{"compound": "Mo(110)-(2×1) with 0.5 ML of O in threefold hollow sites", "system": "surface Mo atom (bonded to O and 10 Mo, and to F of the adsorbate; 1.1 Å below the adsorbate-free surface's top heavy atom; one of 4 alike) beside the adsorbed product of the step WF6 → WF5* + F*, adsorbed at an areal density of 0.89/nm²", "method": "PBEsol ΔSCF on r2SCAN+rVV10 geometries", "remark": "its lab check passed, but had no case like this; the product may have lower forms", "E_B(Mo 3d5/2) (E_F = 0, calibrated to one experimental line) [eV]": 228.06, "Mo 3d5/2 CLS relative to the substrate component [eV]": 0.17}
{"compound": "layered Ruddlesden-Popper perovskite Ca2ZrO4", "system": "Pbca (No. 61), (001) film strained biaxially by 0%, axes of the Ruddlesden-Popper aristotype cell, a ≤ b", "method": "LDA", "remark": "not checked against measurements", "a [Å]": 4.006, "lattice constant b [Å]": 4.006, "unit-cell dimension c [Å]": 11.616, "volume per f.u. [Å3]": 93.18, "average bond angle at the anions bridging octahedra [deg]": 146.3}
{"compound": "aqueous [Mn(HO2)2(H2O2)(OH)(H2O)2] complex", "system": "octahedral, quintet, ligand bound by 2 O and 1 OH, protonated at O ×3 and coordinated O; ligand, in any protonation state: peroxide", "method": "ωB97M-V/SMD//B3LYP-D4 with no outer waters", "IAO charge on Mn [e]": 1.63, "IAO charge on the H2O2 ligand [e]": -0.07, "mean IAO partial charge per coordinated HO2 [e]": -0.61, "average H2O ligand charge (IAO) [e]": 0.09, "sum of IAO atomic charges over the OH ligand [e]": -0.54, "highest IAO charge on any H atom [e]": 0.435}
{"compound": "4H-silicon carbide", "space_group": "P6_3mc, no. 186", "system": "vacancy on the silicon sublattice complexed with a carbon antisite on the silicon site, 4H polytype, charge -3, spin 1/2, on the hexagonal site of Si and the quasi-cubic site of Si, about Cs symmetry, nucleus: C with 4 C at 1.57 to 1.69 Å, part of the defect, 1.57 Å from the atom with the most spin", "method": "PBEsol on HSE06 geometries", "¹³C Fermi contact term a [MHz]": -20.9, "axial component b of the carbon-13 hyperfine tensor (A∥ = a + 2b) [MHz]": 0.70, "net spin within the atom's Voronoi cell [electrons]": -0.002}
{"compound": "180° domain wall parallel to (10-10) in Al0.630Sc0.370N (wurtzite, P6_3mc)", "system": "zigzag IDB*, single disorder realization, 216 sites", "method": "r2SCAN on r2SCAN+rVV10 geometries", "remark": "not checked against measurements", "domain wall energy per unit area [mJ/m²]": 155, "mean DW migration barrier, planar wall, per step [mJ/m²]": 315}
{"compound": "amorphous In-Ga oxide (In:Ga = 3:1)", "system": "O atom (bonded to 4 In; 3.28 Å from the defect) at an O vacancy (charge 0; the missing O was bonded to 2 In and 1 Ga; nearest metals Ga at 1.6 Å, In at 2.0 Å, In at 2.2 Å, Ga at 3.0 Å and In at 3.5 Å)", "method": "r2SCAN", "remark": "such values missed their lab check; a learned potential made the glass; the sign means little, as η is near 1", "C_Q(¹⁷O) [MHz]": -1.74, "quadrupole asymmetry parameter η": 0.91}
{"compound": "gas-phase dissociative electron attachment e⁻ + SiMe2(NMe2) → SiMe2⁻ + NMe2", "method": "ωB97M-V//ωB97X-D3(BJ)", "remark": "not checked against measurements", "thermodynamic threshold energy at 0 K [eV]": 2.45}
{"compound": "Cl⁻ + InCl2(AsH3)⁺ ion-pair channel of gas-phase InCl3(AsH3) under electron impact", "method": "CCSD(T)//ωB97X-D3(BJ)", "remark": "not checked against measurements", "thermodynamic threshold energy at 0 K [eV]": 7.39}
{"compound": "clean Si(001)-2×1", "system": "band of the symmetric B-H stretch of BH2 bonded to Ge (one mode per cell) at the reacting site after the step BH3(g) → BH2* + H* (at neighbouring atoms of two dimers in one row (bare Si and bare Ge)), 2.4 nm² cell", "method": "r2SCAN+rVV10", "remark": "the product may have lower forms", "average length of the stretching bonds [Å]": 1.191, "interatomic force constant along the bond axis, from the Cartesian Hessian [eV/Å²]": 22.7}
{"compound": "the gas-phase dissociative ionization e⁻ + MoO(acac) → Mo(acac) + O⁺ + 2 e⁻", "system": "acac: acetylacetonato", "method": "B2GP-PLYP-D3(BJ)//ωB97X-D3(BJ)", "remark": "not checked against measurements; a ground state's spin is unsure", "thermodynamic threshold energy at 0 K [eV]": 21.15}
{"compound": "bare RuAl (110) substrate", "system": "surface Ru atom (bonded to H, 6 Al and 4 Ru, and to C of the adsorbate; 0.1 Å above the adsorbate-free surface's top heavy atom) beside intact adsorbed HCHO, adsorbed at an areal density of 1.00/nm²", "method": "PBEsol ΔSCF on r2SCAN+rVV10 geometries", "remark": "its lab check passed, but had no case like this; its calibration, in a metal, may not carry over", "E_B(Ru 3d5/2) (E_F = 0, calibrated to one experimental line) [eV]": 278.88}
{"compound": "amorphous In-Ga-Zn oxide (In:Ga:Zn = 1:3:6)", "system": "H atom (neighbours Ga at 1.55 Å (which has 3 O); nearest O at 2.67 and 2.73 Å) at an O vacancy holding two H (charge 0; as two H on metals; the missing O was bonded to 1 Ga and 3 Zn; nearest metals Zn at 2.0 Å, Zn at 2.1 Å, Ga at 2.6 Å, Zn at 2.8 Å and Zn at 3.3 Å)", "method": "LAK on r2SCAN geometries", "remark": "such values missed their lab check, which had only other elements; a learned potential made the glass", "nuclear quadrupole coupling constant C_Q of ²H [MHz]": 0.078, "quadrupole asymmetry parameter η": 0.03}
{"compound": "Se substituting for S in free-standing monolayer 1T-HfS2", "method": "dielectric-dependent range-separated hybrid r2SCAN", "remark": "the defect holds the carrier little better than the perfect sheet does; no stable state was found at the charge between them; a charge is only barely stable; such values missed their lab check", "(2+/0) defect level above the top of the valence band [eV]": 0.20, "(2+/0) defect level below the bottom of the conduction band [eV]": 2.85, "position of the +2/0 defect transition level relative to E_vac [eV]": -7.29}
{"compound": "amorphous oxide with a metal composition of In:Ga:Zn = 3:1:1", "system": "In atom (neighbours O at 2.09, 2.14, 2.20 and 2.24 Å; H at 1.82 Å; nearest metal Ga at 3.17 Å; 1.82 Å from the defect) at an O vacancy holding two H (charge +2; as one H on metal and a hydroxyl; the missing O was bonded to 3 In; nearest metals In at 1.8 Å, In at 2.5 Å, In at 2.7 Å, Zn at 3.3 Å and In at 3.5 Å)", "method": "r2SCAN", "remark": "not checked against measurements; a learned potential made the glass; without the cell's charged background, about 0.2 eV higher per unit of positive charge; with the core hole its sign may differ", "initial-state contribution to the In 1s binding energy shift from the average over In atoms in the defect-free film [eV]": 0.40, "In 1s binding energy shift in the initial-state approximation, relative to the same atom without the defect [eV]": 0.29}
{"compound": "Li2AuTl", "space_group": "F-43m", "system": "r2SCAN structure", "method": "PBEsol", "remark": "the lattice has imaginary phonons at 295 K in one or more functionals", "Fermi velocity averaged over the Fermi surface [×10⁵ m/s]": 10.5}
{"compound": "monoclinic ScAl7N8", "space_group": "Cm, no. 8", "system": "cobalt-on-aluminum substitution, alloy with ordered site occupancy, 2a crystallographic site with 4 adjacent nitrogen atoms, 1.91 Å away on average, μ_i set to the energy per atom of each pure element", "method": "r2SCAN with HSE06 band edges", "remark": "not checked against measurements", "formation energy ΔE_f with the Fermi level at the center of the bandgap [eV]": 4.21, "q minimizing the formation energy E_f(q) at E_F = E_g/2 above the VBM [e]": -1}